DFT results

DFT-PBEsol predicts that AuMoTi<sub>2</sub> [Ama2] (remark: doubtful: the average over energy may be far from the value at the Fermi level itself, and can even change the other way) has a D(E) averaged from about 0.2 eV below to about 0.2 eV above E<sub>F</sub> of 0.788 states/eV per atom. DFT-r2SCAN gives Nb<sub>6</sub>RuSn [Pm-3] a D(E) averaged from about 0.2 eV below to about 0.2 eV above E<sub>F</sub> of 0.796 states/eV per atom. DFT-r2SCAN gives Al<sub>3</sub>BGaSb<sub>5</sub> [R3m] a formation energy of -0.03 eV atom⁻¹. optB88-vdW gives sodium cadmium phosphate [I-4] a formation energy of -2.04 eV atom⁻¹. BEEF-vdW gives Au<sub>2</sub>F<sub>8</sub>Ni [C2/m] (remark: doubtful) an electron band mass of 1.42 m_e. DFT-PBEsol gives Ga<sub>3</sub>HfRh<sub>6</sub>Zr<sub>2</sub> [Immm] a longitudinal sound speed in the polycrystalline material of 5.320 km s⁻¹, a polycrystalline transverse sound velocity of 2.663 km s⁻¹ and a Debye temperature Θ<sub>D</sub> from the average sound velocity of 359.1 K. PBEsol0 gives Al<sub>2</sub>As<sub>4</sub>Ga<sub>3</sub>P [R3m] (uniaxial strain ε = -2.4% along [11-20]) (remark: without LO-TO splitting) a maximum zone-center phonon frequency (no LO-TO splitting) of 401 cm^-1. DFT-r2SCAN predicts that HfNiSi<sub>4</sub> [R-3m] has a direction-averaged ω<sub>p</sub> of 3.501 eV, an unscreened plasma frequency along c of 4.154 eV and a ρ × λ (directional average) of 21.39 10⁻¹⁶ Ω m². PBEsol+DMFT predicts that LaRuIn5 [P4/mmm] has a long-time d-shell moment in the paramagnet (maximum over sites) of 0.104 Bohr magnetons, a largest instantaneous d-shell magnetic moment of 1.456 Bohr magnetons and an effective mass enhancement of 1.084. DFT-PBEsol gives Al<sub>2</sub>BInN<sub>4</sub> [P-42m] (under biaxial strain of +3% in the (001) plane, other dimensions fixed) an energy difference ΔE with respect to the unstrained lattice of 25.16 meV atom⁻¹ and a mean in-plane stress (negative in compression) of 12.71 GPa. r²SCAN+SOC gives MgGa2Ge2 [I4/mmm] a mean atomic volume of 20.2 Å³/atom. r²SCAN+rVV10 predicts that B<sub>2</sub>Co<sub>3</sub>In<sub>2</sub> [Cmmm] has a net magnetic moment μ of 0.42 Bohr magnetons per atom. DFT-HSE06 predicts that CsH<sub>2</sub>KPt [R3m] (in the CsRbPtH<sub>2</sub> lattice) has a ⟨d<sub>NN</sub>⟩ of 2.194 angstrom and an average distance from the K site to its 7 nearest neighbors of 3.243 angstrom. DFT-r2SCAN gives AlIr<sub>2</sub>NbSr [I-4m2] a mean atomic volume of 20.1 Å³/atom. DFT-PBEsol predicts that Ca<sub>4</sub>F<sub>4</sub>STe [C2/m] has an incompressibility of 44 GPa. HISS gives aluminum niobate [Pnc2] (remark: doubtful) a directional harmonic mean hole mass ⟨1/m<sub>h</sub>*⟩⁻¹ of 2.021 m_e. DFT-r2SCAN gives Au<sub>3</sub>PdPt<sub>8</sub> [C2/m] an incompressibility of 227 GPa. DFT-HSE06 predicts that Ni7Hg [Fm-3m] has a mean atomic volume of 12.3 Å³/atom. DFT-r2SCAN predicts that Be<sub>3</sub>SeTe<sub>3</sub>Zn [R3m] has a ρ of 5.059 g/cm^3, a ⟨d<sub>NN</sub>⟩ of 2.398 angstrom, a lattice parameter a of 4.003 angstrom, a c-axis length of 39.31 angstrom and an average distance from the Be site to its 4 nearest neighbors of 2.419 angstrom. DFT-r2SCAN predicts that BiCl<sub>6</sub>Cs<sub>2</sub>Li [Fm-3m] (in the Cs<sub>2</sub>LiYCl<sub>6</sub> lattice) has a ⟨d<sub>NN</sub>⟩ of 2.791 angstrom and an average distance from the Bi site to its 6 nearest neighbors of 2.694 angstrom. DFT-PBEsol gives Ba<sub>3</sub>O<sub>4</sub>Pt [I4/mmm] (remark: doubtful) a directional harmonic mean hole mass ⟨1/m<sub>h</sub>*⟩⁻¹ of 2.621 m_e. DFT-HSE06 gives F<sub>6</sub>NiSn [R-3] a calculated E<sub>g</sub> of 5.37 eV. DFT-PBEsol predicts that GaInSb<sub>2</sub> [Pmm2] (remark: without LO-TO splitting) has a maximum zone-center phonon frequency (no LO-TO splitting) of 157 cm^-1. PBEsol+DMFT gives MoPt<sub>6</sub>Ta [P-6m2] a long-time d-shell moment in the paramagnet (maximum over sites) of 0.239 Bohr magnetons, a largest instantaneous d-shell magnetic moment of 1.804 Bohr magnetons and an effective mass enhancement of 1.087.